Ca1 H1 Na1 O1 (space group P4/nmm, No. 129) | r²SCAN+rVV10 | E_form -1.8 eV/atom
SrPtSiO5 (space group C2/c) | r²SCAN | E_form -2.2 eV/atom
Cr1 Mg3 O48 P16 V4 (space group P2, No. 3) | r²SCAN+U | E_form -2.5 eV/atom
Hf1 Nb1 S3 (space group C2/m, No. 12) | r²SCAN | E_form -1.5 eV/atom
Al2 As1 Sb1 (space group Pmm2, No. 25) | r²SCAN+rVV10 | E_form -0.4 eV/atom
C6 La1 (space group P6₃/mmc, No. 194) | r²SCAN+rVV10 | E_form -0.2 eV/atom
La2 O4 Zn1 (space group P4₂/ncm, No. 138) | r²SCAN+U | E_form -3.1 eV/atom
B1 Ba2 Br1 O3 (space group P3̄m1, No. 164) | r²SCAN+rVV10 | E_form -3.0 eV/atom
Rh2 Sc1 Te2 Y1 (space group P4̄m2, No. 115) | r²SCAN+rVV10 | E_form -1.2 eV/atom
Ir15Ga16 (space group R-3m) | r²SCAN | E_form -0.4 eV/atom
Al1 K4 Se3 (space group C2/m, No. 12) | r²SCAN+rVV10 | E_form -1.2 eV/atom
corundum-type titanium(III) oxide | HSE06 | E_form -3.1 eV/atom [lab value: formation enthalpy -1520 kJ/mol, or -3.15 eV/atom (α, 298 K)]
Pb2 Rh3 Sc2 (space group P4/mmm, No. 123) | r²SCAN | E_form -0.6 eV/atom
Sc10C5Sb4HF (space group P-3m1) | r²SCAN | E_form -1.1 eV/atom
Cs1 Pt2 Sn3 (space group P3̄m1, No. 164) | r²SCAN | E_form -0.4 eV/atom
Ba3 O13 Sc4 Sr2 W1 (space group P4/mmm, No. 123) | r²SCAN | E_form -3.3 eV/atom
Ag16 Bi1 O48 Ta15 (space group R3̄, No. 148) | r²SCANh | E_form -2.1 eV/atom
As4 B14 Cd1 P12 (space group P4̄2m, No. 111) | PBEsol | E_form -0.3 eV/atom
sodium calcium pyrophosphate (space group P1̄, No. 2) | r²SCAN | E_form -2.7 eV/atom
Ir2 K1 O12 Sr3 Ta2 (space group Pn3̄, No. 201) | r²SCAN | E_form -2.5 eV/atom
Pt1 Sr2 (space group Pnma, No. 62) | r²SCAN | E_form -0.7 eV/atom
Ge5 Se4 Te1 (space group C2/m, No. 12) | r²SCAN | E_form -0.1 eV/atom
Cs1 Cu1 S3 Sn1 (space group P222₁, No. 17) | r²SCAN+rVV10 | E_form -0.8 eV/atom
HfVN2 (space group I41/amd) | r²SCAN | E_form -1.6 eV/atom